Simulation summary

compound & symmetry & method & result & measured \\
\hline
Ru-1212 (Ru-1212) & P4/mbm, tetragonal & DFT (r2SCAN) & shear modulus 74.9 GPa; Young's modulus 192 GPa; Poisson ratio 0.28; density 6.74 g/cm³; hydrostatic bulk modulus 145 GPa; universal anisotropy index 0.57 & Sr2GdCu2RuO8 (tetragonal): bulk modulus = 147 GPa (Birch-Murnaghan fit to 32 GPa, B0' = 8.5, synchrotron XRD) \\
BaAg3In4 & P4/mmm & DFT (r2SCAN) & reflectance (450 nm) 67 %; reflectance (550 nm) 66 %; reflectance (633 nm) 73 %; reflectance (650 nm) 76 % & - \\
CaNi3(P2O7)2 & P21/c & r2SCAN+U & distance to the next valence band of its spin 0.06 eV & - \\
orthorhombic La$_3$Al$_2$Sn$_3$ & Cmcm, orthorhombic & DFT (r2SCAN) & states at the Fermi level 0.47 per eV per atom & - \\
monoclinic Sr$_3$Se$_2$I$_2$ & C2/m, monoclinic & hybrid DFT (HSE06) & calculated band gap 3.62 eV & - \\
monoclinic SrZn$_2$Si$_2$ & P2$_1$/m, monoclinic & DFT (r2SCAN) & reflectance (450 nm) 57 %; reflectance (550 nm) 49 %; reflectance (633 nm) 48 %; reflectance (650 nm) 48 % & - \\
orthorhombic PbZrO$_3$ (PZO) & Pbam, orthorhombic & DFT (r2SCAN) & gap slope with pressure -35.0 meV/GPa; calculated gap slope with log volume 4.30 eV; calculated least direct gap slope with log volume 4.30 eV; hydrostatic bulk modulus 123 GPa & bulk modulus = 154 GPa (orthorhombic perovskite) \\
KYP4O12 & P21 & DFT (r2SCAN) & shear modulus 39.8 GPa; Young's modulus 96.6 GPa; Poisson ratio 0.21; density 3.12 g/cm³; hydrostatic bulk modulus 54.8 GPa; universal anisotropy index 0.35 & - \\